DFT results

Task: estimate the DFT (r2SCAN) result for Si at the Σ3 (111)[1-10] STGB of Mo (bcc) (substituting for Mo, 2.91 solute atoms per nm²).
Answer: shortest silicon-molybdenum distance 2.41 Å, Bader-analysis charge state of the silicon solute (negative = electrons gained) -0.61 e and grain boundary expansion relative to the clean boundary, measured along the boundary normal -0.13 Å